First-principles data

| crystal | system | functional | remark | transition-state energy relative to the adsorbed reactant [eV] |
|---|---|---|---|---|
| reaction Ru(CH2CHCH2)(cod)* → Ru(CH2CHCH2)* + cod* on Ru(0001) | cod: 1,5-cyclooctadiene | rev-vdW-DF2 | this method missed its lab check; only an estimate, as no saddle converged | 1.66 |
| the reaction cyclo[C(CCH)CHCH(O)CHCHCH]* → cyclo[C(CC)CHCH(O)CHCHCH]* + H* on Mo(111) | - | optB88-vdW//rev-vdW-DF2 | the same calculation in rev-vdW-DF2 missed its lab check | 0.38 |
| SiHCl2(ads) → SiHCl(ads) + Cl(ads) on the Ir(111) surface | - | r2SCAN+rVV10//rev-vdW-DF2 | the same calculation in rev-vdW-DF2 missed its lab check | 0.23 |